Computed values

Task: estimate the r2SCAN result for a-Al34.4Zr4.7O60.9 (remark: a learned potential made the glass).
Answer: ε(0) 10.267

Q: What does r2SCAN+rVV10 give for silicon magnesium oxynitride glass (Mg/(Si+Mg) = 0.23, N/(N+O) = 0.32) (remark: a learned potential made the glass)?
A: The c_v (harmonic, 500 K) is 0.988 kJ/(kg K) and the c_v (harmonic, 600 K) is 1.05 kJ/(kg K).

Task: estimate the r2SCAN+rVV10 result for Se₀.₄₂As₀.₃₅Ge₀.₂₃ glass (remark: a learned potential made the glass).
Answer: electronic contribution to the dielectric constant 8.64 and static permittivity ε_s 12.0

Q: What does r2SCAN+rVV10 give for Sb₀.₃₈S₀.₂₄Te₀.₂₄Se₀.₁₄ glass (remark: a learned potential made the glass; its conductivities tend to be high)?
A: The Cahill-Watson-Pohl minimum thermal conductivity at T = 300 K is 0.27 W/(m K), the Cahill–Pohl κ_min(T → ∞) is 0.27 W/(m K), the longitudinal sound velocity is 2.33 km s⁻¹ and the shear wave speed is 1.23 km s⁻¹.

Task: estimate the r2SCAN+rVV10 result for Te₀.₆₃As₀.₃₇ glass (remark: a learned potential made the glass).
Answer: volumetric mass density 5.39 g/cc

Q: What does r2SCAN+rVV10 give for amorphous Al51Si37P12 oxide (remark: a learned potential made the glass)?
A: The mean Born effective charge of aluminum is 2.74 e, the mean Born effective charge of oxygen is -1.66 e, the mean Born effective charge of phosphorus is 3.55 e and the mean Born effective charge of silicon is 3.19 e.

Q: What does r2SCAN+rVV10 give for Zr₀.₅₄La₀.₃₈Ba₀.₀₈O₁.₇₃ glass (remark: a learned potential made the glass)?
A: The c_v (harmonic, 500 K) is 0.444 kJ/(kg K) and the c_v (harmonic, 600 K) is 0.455 kJ/(kg K).

Q: What does r2SCAN+rVV10 give for amorphous Ge19Te72S9 (remark: a learned potential made the glass; this method failed its lab check; its conductivities tend to be low)?
A: The Allen-Feldman thermal conductivity at 100 K is 0.117 W/(m K), the Allen-Feldman thermal conductivity at 150 K is 0.121 W/(m K), the Allen-Feldman thermal conductivity at 200 K is 0.122 W/(m K), the Allen-Feldman thermal conductivity at 250 K is 0.123 W/(m K), the Allen-Feldman thermal conductivity at 400 K is 0.124 W/(m K) and the Allen-Feldman thermal conductivity at 500 K is 0.124 W/(m K).

Q: What does r2SCAN+rVV10 give for Si₀.₆B₀.₂₂Al₀.₁₈O₁.₈ glass (remark: a learned potential made the glass; the cells have voids)?
A: The mean Born effective charge of aluminum is 2.65 e, the mean Born effective charge of boron is 2.17 e, the mean Born effective charge of oxygen is -1.60 e and the mean Born effective charge of silicon is 3.18 e.

Task: estimate the r2SCAN+rVV10 result for As₀.₃₈Ge₀.₃₁Se₀.₃₁ glass (remark: a learned potential made the glass; this method failed its lab check; its conductivities tend to be low).
Answer: Allen-Feldman thermal conductivity at 600 K 0.191 W/(m K)

Q: What does r2SCAN+rVV10 give for Si₀.₅₉Mg₀.₄₁O₁.₅₉ glass (remark: a learned potential made the glass)?
A: The volumetric mass density is 2.65 g/cc.

Q: What does r2SCAN+rVV10 give for amorphous Ta78Nb12Hf10 oxide (remark: a learned potential made the glass)?
A: The c_v (harmonic, 500 K) is 0.362 kJ/(kg K) and the c_v (harmonic, 600 K) is 0.375 kJ/(kg K).

Task: estimate the r2SCAN+rVV10 result for Se-Ge glass (33.3 at.% Ge, balance Se) (remark: a learned potential made the glass).
Answer: c_v (harmonic, 500 K) 0.317 kJ/(kg K) and c_v (harmonic, 600 K) 0.319 kJ/(kg K)

Task: estimate the r2SCAN+rVV10 result for Sn₀.₅₃Zn₀.₃In₀.₁₇Ox glass (remark: a learned potential made the glass; this method failed its lab check; its conductivities tend to be low).
Answer: Allen-Feldman thermal conductivity at 600 K 0.909 W/(m K)

Q: What does r2SCAN+rVV10 give for hafnium zirconium lanthanum aluminum oxynitride glass (Zr/(Hf+Zr+La+Al) = 0.27, La/(Hf+Zr+La+Al) = 0.26, Al/(Hf+Zr+La+Al) = 0.08, N/(N+O) = 0.42) (remark: a learned potential made the glass)?
A: The volumetric mass density is 7.15 g/cc.

Task: estimate the r2SCAN+rVV10 result for Al₀.₅₈Si₀.₃₅Ba₀.₀₇O₁.₆₄ glass (remark: a learned potential made the glass).
Answer: electronic contribution to the dielectric constant 2.60 and static permittivity ε_s 7.23